First-principles data

Al₁₂Si (Im-3), (001) face, film thickness 11.4 Å by LDA -> DOS near EF (about ±0.2 eV) 0.400 states/eV per atom
Au₄Al (Cmmm) by optB86b-vdW -> DOS near EF (about ±0.2 eV) 0.289 states/eV per atom
AuCuIn (I4/mmm), (001) face, film thickness 6.8 Å by r²SCAN+SOC -> DOS near EF (about ±0.2 eV) 0.462 states/eV per atom
La₂YNi (P4mm), (110) face, film thickness 7.4 Å by r²SCAN+rVV10 -> DOS near EF (about ±0.2 eV) 1.282 states/eV per atom